Calculated properties

[TASK] Si vacancy defect near the (001) Si/Si4O5N2 interface, at a depth of 1.0 Å in the Si from interface 1 (remark: one site in one model; the same calculation in HSE06 missed its lab check): Fermi energy relative to the Si VBM at which charge states +1 and 0 are equally stable = 0.18 eV
[HISS] H interstitial close to the Si(110)/SiO2 interface, 3.0 Å from interface 2 in a-SiO2, bonded to 1 O for q = +1 and to 1 Si for q = -1 (remark: one site in one model; one charge is only metastable; its depth differs with its charge; the same calculation in HSE06 missed its lab check): Fermi energy relative to the Si VBM at which charge states +1 and -1 are equally stable = 1.54 eV
[HISS] V_O near an interface of HfO2/SiO2/Si(001), 2.3 Å on the a-SiO2 side of interface 3, the second one between SiO2 and HfO2, site bonded to 2 Si atoms (remark: one site in one model; includes a wider rearrangement of the stack; not converged with the cell's size; the same calculation in HSE06 missed its lab check): Fermi energy relative to the Si VBM at which charge states +2 and 0 are equally stable = 0.20 eV
[TASK] N on Si's site with added H near the interface of HfO2 on Si(001), 2.1 Å into the Si from interface 1, the upper (001) face of Si against HfO2 (remark: one site in one model; a metastable level in HSE06; its depth differs with its charge; the same calculation in HSE06 missed its lab check): Fermi energy relative to the Si VBM at which charge states +2 and +1 are equally stable = 0.52 eV